First-principles data

According to r2SCAN, tetragonal Ti2NbZn [#139] has a mean atomic volume of 16.4 Å3/atom.
According to EAM (force field), tetragonal W5MoAl2 [#115] has a C44 of 96.92 GPa, a VRH Poisson's ratio of 0.317, a polycrystalline longitudinal elastic wave velocity v_l of 5.790 km s⁻¹, an aggregate shear-wave velocity V_S of 2.999 km s⁻¹ and a θ_D from elastic constants of 390.7 K.
According to PET-OMat-S (machine-learned potential), orthorhombic GaAl3BAs5 [#44] has an E_form of -0.24 eV per atom.
According to OFR2, tetragonal Mg3Au2Zn [#123] has a calculated energy gap of 0.00 eV.
According to HSE06, the (001) surface of CoCu8 [I4/mmm] (3.6 Å film) (remark: doubtful: it includes the strain energy of another functional's geometry) has a surface formation energy of 1.43 J m⁻².
According to LDA, hexagonal ScNiAl [#189] (remark: doubtful: it includes the strain energy of another functional's geometry) has an E_form of -0.67 eV per atom.
At the r2SCAN+SOC level, a neutral Ga-on-Te antisite defect (Ga_Te) in monoclinic Y4GaTeSe2 [#10] (32-atom supercell, referenced to the pure elements) (remark: doubtful: it includes the strain energy of another functional's geometry) shows a formation enthalpy of 1.87 eV.
According to PBEsol+D3, the (100) surface of MgLaAgSi2 [I-4m2] (8.5 Å film) has a vacuum work function of 3.74 eV.
At the PET-OMat-S (machine-learned potential) level, a Sc substitutional on Zn (Sc_Zn) in kesterite Cu2ZnGeTe4 (1 out of 4) shows a substitution energy E_sub of -0.96 eV.
According to PBEsol, tetragonal CrIr [#123] (remark: doubtful: the cells may be in different spin or electronic states, so their differences needn't come from the stated change) has a near-Fermi-level density of states (DOS, window half-width ≈ 0.2 eV) of 0.926 states/eV per atom.
At the r2SCAN+rVV10 level, tetragonal AuCu2Zn [#119] shows a mean atomic volume of 13.3 Å3/atom.
At the r2SCAN level, a neutral Y vacancy (site 2 of 2) in YScAlN3 [P3m1] (48-atom cell) shows an average outward displacement of the defect's nearest neighbors of 0.124 Å and a largest atomic shift in the host crystal of 0.142 Å.
At the PBEsol level, tetragonal TbRh2B2C [#139] shows an E_form of -0.62 eV per atom.
At the WC level, a (1 0 1) slab of tetragonal CaLa2Pd2 [#127] (d_slab = 12.7 Å) shows a vacuum work function of 2.09 eV.
According to HSE03, a (110) film of ZrNi2Ga (t ≈ 8 Å, outermost Ga atoms replaced with Al) has a vacuum work function of 3.84 eV.
At the PBEsol level, the (001) surface of Sr2LaF8 [Immm] (12.1 Å film) shows a surface formation energy of 0.60 J m⁻².
At the LDA level, neutral F at an interstitial site (F_i) in trigonal Pt3TeS3Se2 [#156] (36-atom supercell, referenced to the pure elements) (remark: doubtful: it includes the strain energy of another functional's geometry) shows a formation enthalpy of -2.12 eV.
According to HISS, a sheet of NpSeO5 has an electron affinity (EA) of 4.13 eV.
At the SevenNet-0 (machine-learned potential) level, tetragonal KInTe2 [#122] (remark: doubtful: the cell is unstable against strain in DFT) shows a C44 of 6.26 GPa, a VRH Poisson's ratio of 0.333, a polycrystalline longitudinal elastic wave velocity v_l of 2.440 km s⁻¹, an aggregate shear-wave velocity V_S of 1.221 km s⁻¹ and a θ_D from elastic constants of 117.6 K.
At the r2SCAN+SOC level, an As substitutional on Ge (As_Ge) (site 1 of 5) in triclinic SnSi6C2Ge5 [#1] (1 out of 10) shows a near-Fermi-level density of states (DOS, window half-width ≈ 0.4 eV) of 0.130 states/eV per atom.
According to LDA, a (1 1 0) slab of tetragonal Rh4CoNi4 [#139] (d_slab = 10.8 Å) has a vacuum work function of 5.41 eV.
According to HSE06, triclinic Fe4Sb4Se3S [#1] has an E_form of 0.01 eV per atom.
According to HSE06, a (1 0 0) slab of orthorhombic Ti7Rh [#71] (d_slab = 4.6 Å) has a calculated energy gap of 0.00 eV.
According to HSE06, a Cl substitutional on F (Cl_F) (site 3 of 4) in monoclinic SrY2F8 [#5] (1 out of 24) has an a-axis lattice constant of 14.02 Å, a cell parameter along the b axis of 4.184 Å, a c of 5.734 Å, a mean distance between the dopant and its 2 nearest neighbours of 2.801 Å and a relative change in volume per atom of 5.481 %.
According to PBEsol, a (100) film of Hf4Fe (t ≈ 12 Å, outermost Hf atoms replaced with Zr) has a near-Fermi-level density of states (DOS, window half-width ≈ 0.2 eV) of 1.062 states/eV per atom.
At the r2SCAN level, a (0001) film of Rh (t ≈ 13 Å, outermost Rh atoms replaced with Ni) shows a calculated energy gap of 0.00 eV.
At the AM05 level, Ca2RhPt3Si4 [C222] shows a near-Fermi-level density of states (DOS, window half-width ≈ 0.4 eV) of 0.402 states/eV per atom.
According to HSE06, a (11-20) slab of trigonal GaAl3N3As [#156] (d_slab = 6.5 Å) has a calculated energy gap of 1.58 eV.
At the PBEsol+DMFT level, triclinic KCr3O8 [#2] shows a largest lasting magnetic moment of any d shell in the paramagnetic regime of 2.803 Bohr magnetons and a largest equal-time local magnetic moment of any d shell of 2.992 Bohr magnetons.
According to HISS, the (11-20) surface of Mo3Ru5 [P-6m2] (4.1 Å film) (remark: doubtful: it includes the strain energy of another functional's geometry) has a surface formation energy of 2.95 J m⁻².
At the r2SCAN level, monoclinic Cd3Hg3S2Te4 [#6] shows an a-axis lattice constant of 7.764 Å, a cell parameter along the b axis of 4.491 Å and a c of 11.02 Å.
At the PBEsol level, Sc substituting for Mg in MgO2 [Pa-3] (1 in 16) shows a net spin magnetisation per cell of 1 Bohr magnetons and a highest spin moment of any atom of 0.119 Bohr magnetons.